Calculated properties

Task: estimate the PBEsol result for Ti2CuPd5 (space group I4/mmm, #139) (-3.6% (001) biaxial strain) (remark: doubtful: two programs disagree under PBEsol).
Answer: net magnetic moment μ 0.1 μB/atom

Task: estimate the PBEsol+DMFT result for Hf2CrN3 (space group Immm, #71) (+1.5% (001) biaxial strain).
Answer: maximum long-time d-shell magnetic moment in the paramagnetic phase 2.511 μB and largest equal-time local magnetic moment of any d shell 2.910 μB

Task: estimate the r2SCAN result for AgCu2AlO4 (space group I-42m, #121).
Answer: formation energy per atom -1.3 eV per atom

Q: What does LDA+U give for ordered PbZnS0.5Se1.5 (space group R3m, #160)?
A: The mean atomic volume is 26 Å3/atom.

Q: What does r2SCAN give for BeZnCd4Se6 (space group Cm, #8) (remark: without LO-TO splitting)?
A: The highest Γ-point phonon frequency is 438 cm⁻¹.

Task: estimate the GFN1-xTB (tight binding) result for In6NP2As3 (space group P3m1) (+1% biaxial strain in the (0001) plane).
Answer: total energy per atom referenced to zero strain 1.384 meV/atom and average of the two in-plane principal stresses (tension taken as positive) 0.917 GPa

Q: What does SG4 give for V5Ru (space group Cmmm, #65) (-0.75% (100) biaxial strain)?
A: The DOS within ~0.2 eV of EF is 0.947 states/eV per atom, the total energy per atom referenced to zero strain is 1.417 meV/atom and the average of the two in-plane principal stresses (tension taken as positive) is -2.310 GPa.

Task: estimate the PET-OMat-S (machine-learned potential) result for Ca2CoPt3 (space group R-3m, #166) (remark: not the ground state).
Answer: lowest zone-center optical phonon frequency (negative if imaginary) 79.79 cm⁻¹

Q: What does HSE06 give for Cu2CdHfSe2Te2 (space group Fmm2, #42) (ε_biax = +1% in the (001) plane, all other strains zero)?
A: The theoretical min. direct gap is 1.692 eV.

Q: What does MACE-MPA-0 (machine-learned potential) give for La3YAl4S12 (space group Pm)?
A: The compression modulus is 77 GPa.

Task: estimate the HISS result for Y4As3S (space group Cmmm, #65).
Answer: theoretical bandgap 0.0 eV

Task: estimate the SevenNet-l3i5 (machine-learned potential) result for GaAl5SbAs5 (space group P3m1, #156).
Answer: formation energy per atom -0.4 eV per atom

Q: What does PET-OMAD-S (machine-learned potential) give for YInCu (space group I4mm, #107)?
A: The elastic stiffness coefficient c44 is 42.01 GPa, the Poisson's ratio from the Hill-averaged bulk and shear moduli is 0.286, the longitudinal wave velocity of the polycrystalline aggregate is 3.989 km s⁻¹, the transverse elastic wave velocity in the polycrystal is 2.182 km s⁻¹ and the ΘD (elastic) is 265.1 K.

Task: estimate the PET-OMAD-S (machine-learned potential) result for TaRu5 (space group P-62m, #189).
Answer: lowest zone-center optical phonon frequency (negative if imaginary) 140.7 cm⁻¹

Q: What does PBEsol give for Cu2In3 (space group P-3m1, #164)?
A: The DOS within ~0.2 eV of EF is 0.379 states/eV per atom, the elastic stiffness coefficient c11 is 100.3 GPa, the elastic stiffness coefficient c12 is 73.56 GPa, the elastic stiffness coefficient c13 is 58.48 GPa, the elastic stiffness coefficient c33 is 103.2 GPa and the elastic stiffness coefficient c44 is 9.36 GPa.

Q: What does LDA give for MgMoS4 (space group P2/c, #13)?
A: The mean atomic volume is 19 Å3/atom.

Task: estimate the TM result for RbInF2Cl2 (space group P4/mmm, #123).
Answer: energy at which optical absorption first reaches 10 per micrometre 5.050 eV, reflectance at 589 nm 6.485 %, index of refraction at 589 nm 1.683, absorption index k at 589 nm 0.000, index of refraction at 193 nm 1.779 and absorption index k at 193 nm 0.408

Task: estimate the AM05 result for Y2Pt3PdGa2 (space group P3m1, #156).
Answer: DOS within ~0.2 eV of EF 0.502 states/eV per atom

Task: estimate the HSE06 result for ordered Si0.5Sn0.5 (space group R-3m, #166) (-1% uniaxial deformation along [0001]).
Answer: theoretical bandgap 0.0 eV

Q: What does r2SCAN give for In3Al4P7 (space group R3m, #160)?
A: The mh* (harmonic average over directions) is 0.318 m_e.

Q: What does r2SCAN give for TaNb4N5 (space group P-6m2)?
A: The mean atomic volume is 11 Å3/atom.

Task: estimate the r2SCAN result for MgHgZnS3 (space group P3m1, #156).
Answer: formation energy per atom -0.9 eV per atom

Q: What does LDA give for ZnAlSbTe (space group R3m, #160)?
A: The effective mass of electrons is 0.11 m_e.

Task: estimate the r2SCAN result for CaCdSe2 (space group R-3m, #166) (in the unit cell of CaMgSe2).
Answer: ⟨dNN⟩ 2.833 Å and ⟨dNN⟩ (Cd site, 6-fold coordination) 2.812 Å

Task: estimate the PET-OMAD-S (machine-learned potential) result for ordered Mg0.75Hg0.25Te (space group P-43m, #215).
Answer: mean κ_lat (T = 300 K) 1.433 W/m·K and orientation-averaged phonon thermal conductivity at 300 K for isotopically pure material 1.450 W/m·K

Task: estimate the OFR2 result for LaAgZnGa2 (space group I-4m2, #119).
Answer: mean atomic volume 20 Å3/atom

Q: What does PET-OMAD-S (machine-learned potential) give for Cu2HgSnSe3Te (space group Cm, #8)?
A: The compression modulus is 57 GPa.

Task: estimate the PBEsol result for Zn6SeSTe4 (space group I222, #23).
Answer: GH 30.69 GPa, Hill Young's modulus EH 79.02 GPa, Poisson's ratio from the Hill-averaged bulk and shear moduli 0.287, longitudinal wave velocity of the polycrystalline aggregate 4.098 km s⁻¹ and transverse elastic wave velocity in the polycrystal 2.239 km s⁻¹

Task: estimate the AM05 result for Zr2Ir (space group I4/mmm, #139).
Answer: formation energy per atom -0.6 eV per atom

Task: estimate the rVV10 result for Sr2KTl3O4 (space group Cm).
Answer: mh* (harmonic average over directions) 0.629 m_e, GH 16.74 GPa, Hill Young's modulus EH 43.58 GPa, maximum phonon frequency at Γ (simulation cell) 405.1 cm⁻¹, mixing energy relative to SrTl2O2 and SrK2O2 in the R-3m structure -61.70 meV/atom and Poisson's ratio from the Hill-averaged bulk and shear moduli 0.302

Q: What does PBEsol give for BeCu2Br2Cl2 (space group Fmm2, #42)?
A: The formation energy per atom is -0.8 eV per atom.

Q: What does BEEF-vdW give for ZnSiN2 (space group I-42d, #122)?
A: The elastic stiffness coefficient c13 is 150.1 GPa, the elastic stiffness coefficient c33 is 280.9 GPa, the elastic stiffness coefficient c44 is 170.3 GPa, the Poisson's ratio from the Hill-averaged bulk and shear moduli is 0.244, the longitudinal wave velocity of the polycrystalline aggregate is 8.591 km s⁻¹ and the transverse elastic wave velocity in the polycrystal is 5.002 km s⁻¹.